{"compound": "Rb₃Mo₇S₁₄F₃", "space_group": "P1̄", "method": "DFT-r2SCAN", "density [g/cm³]": 4.04, "energy above competing phases [meV/atom]": 38, "cohesive energy [eV/atom]": 4.53}
{"compound": "KNiPO₄", "space_group": "Pna2₁", "method": "r2SCAN+U", "density [g/cm³]": 3.29, "energy above competing phases [meV/atom]": 52}